Q: What does HISS give for an As dangling bond (backed by three Ga) near the interface of HfO₂ on GaAs(110) (0.9 Å below interface 1 on the GaAs side, top HfO₂/GaAs(110) interface) (remark: one site in one model; shallow levels aren't counted)?
A: The lowest-energy charge state over the entire GaAs bandgap is -1 e.